Computed values

Formula & Space group & System & Method & Remark & Result \\
\hline
RbY2CsS4 & P-6m2 & - & PET-OMAD-S (machine-learned potential) & - & lowest optical-branch frequency at the BZ center (negative for an imaginary mode) 48.78 cm⁻¹ \\
Cd$_2$K$_2$STe$_2$ & C2/m, no. 12 & - & DFT (PBEsol) & - & one-third of the trace of the high-frequency dielectric tensor 5.979; long-wavelength refractive index n$_∞$ averaged over polarisation directions 2.445 \\
Cs2Rb2KNa3S4 & Fmm2 & - & DFT (r2SCAN) & - & K–neighbour distance averaged over the 4 closest atoms 3.018 Å \\
NaF3 & R-3m & - & WC & - & m$_e$* 2.93 m0 \\
VHgCdO$_4$ & Cm, no. 8 & - & DFT (r2SCAN) & - & mean atomic volume 13.6 Å3/atom \\
Zn3V2O8 & P-1 & at 10 GPa & MACE-MPA-0 (machine-learned potential) & - & mean atomic volume 11.1 Å3/atom \\
Al$_8$Y$_3$Ba & P3m1, no. 156 & - & PET-OMat-S (machine-learned potential) & - & formation energy -0.41 eV per atom \\
H & P6$_3$/mmc, no. 194 & - & PET-MAD-S 1.6+D3(BJ) (machine-learned potential) & doubtful: it relaxed to a cell whose proportions differ from the given one's by over 8% & lowest optical-branch frequency at the BZ center (negative for an imaginary mode) -295.9 cm⁻¹ \\
Bi$_4$CdZnSr$_4$ & Cm, no. 8 & biaxially strained by +3.6% in the (001) plane & DFT (r2SCAN) & - & d$_{max}$ from Cd to its first coordination shell 3.164 Å; strain along the (001) plane normal -4.536 % \\
Ti$_4$PbO$_9$ & C2, no. 5 & lattice fixed to that of PbGe$_4$O$_9$ & hybrid DFT (HSE06) & - & theoretical minimum direct band gap 4.288 eV \\
NbTl$_2$CsTe$_4$ & I$\bar{4}$2m, no. 121 & - & DFT (r2SCAN) & - & static dielectric constant ε$_0$ 15.0 \\
InN & - & [1$\bar{1}$00] axis strained by +3%, remaining dimensions unchanged & PBEsol+D3 & - & strain energy per atom 8.374 meV/atom; tension-positive uniaxial stress 5.631 GPa \\